Simulation summary

formula, symmetry, case, theory, remark, result
PtNi7Ge7Si, No. 8, -, LDA, -, "near-Fermi-level density of states (DOS, window half-width ≈ 0.4 eV) 0.305 states/eV per atom"
Al2NP, P-6m2, -, MACE-MPA-0+D3(BJ) (machine-learned potential), doubtful: the cell is unstable against strain in DFT, elastic stiffness constant C11 203.2 GPa; elastic stiffness constant C12 241.2 GPa; elastic stiffness constant C13 15.67 GPa; elastic stiffness constant C33 117.3 GPa; elastic stiffness constant C44 21.41 GPa
NaTi4Ni3O12, No. 204, -, r²SCAN, -, net magnetization 0.2 μB/atom
W3NbS4Te4, P3m1, +2.4% biaxial strain in the (0001) plane, r²SCAN+D3(BJ), -, calculated band gap 0.0 eV
MnFe2Ni9, No. 123, -, MEAM (force field), -, Voigt–Reuss–Hill shear modulus 85.92 GPa; E_Hill 222.8 GPa; elastic stiffness constant C11 266.8 GPa; elastic stiffness constant C12 139.5 GPa; elastic stiffness constant C13 139.7 GPa; elastic stiffness constant C33 269.8 GPa
germanium selenide, -, "two-dimensional structure, under an in-plane biaxial strain of +0.75%", LDA, -, elastic strain energy 0.402 meV atom⁻¹; avg. in-plane σ2D (tension > 0) 0.319 N/m
Ta3Nb3Ge2, R32, +0.75% uniaxial strain along [0001], PBEsol, -, calculated band gap 0.0 eV
In2GaAlSe6, No. 146, +3% axial strain in the [0001] direction, PBE, -, "elastic strain energy 5.282 meV atom⁻¹; uniaxial stress (+ tensile, − compressive) 2.382 GPa"
Sc2MnSiN4, No. 187, -, PBEsol, -, "near-Fermi-level density of states (DOS, window half-width ≈ 0.2 eV) 0.253 states/eV per atom; spin polarization around the Fermi energy -37.82 %; largest single-site spin moment (m_max) 3.253 Bohr magnetons"
MnCo, P-6m2, -, optB88-vdW, -, "near-Fermi-level density of states (DOS, window half-width ≈ 0.2 eV) 1.284 states/eV per atom; ⟨vF⟩ 3.238 10⁵ m/s"
Na4TeO5, No. 2, 16 GPa, PBE, -, longest center-to-vertex distance in the O coordination polyhedron 2.070 Å; volume strain εV -16.50 %
VNbSi2, Pmmm, -, MACE-MPA-0 (machine-learned potential), without LO-TO splitting, top zone-centre optical mode 390 1/cm
RuCoNi2Si8, Cmmm, +0.75% biaxial strain in the (001) plane, PBE, -, "near-Fermi-level density of states (DOS, window half-width ≈ 0.4 eV) 0.283 states/eV per atom; elastic strain energy 0.956 meV atom⁻¹; mean in-plane normal stress in the tension-positive convention 1.638 GPa"
PtNi3Al4, No. 123, -1% equibiaxial strain in (100), PET-OMat-S (machine-learned potential), -, average volume per atom 13 Å3/atom
HfZrNi2Si4, No. 6, "+3% biaxial strain in (001), no Poisson relaxation", LDA, -, "near-Fermi-level density of states (DOS, window half-width ≈ 0.2 eV) 0.317 states/eV per atom; mean in-plane normal stress in the tension-positive convention 10.24 GPa"
TiWRu2, No. 123, +3% equibiaxial strain in (001), PBEsol, -, strain perpendicular to the (001) plane -3.065 %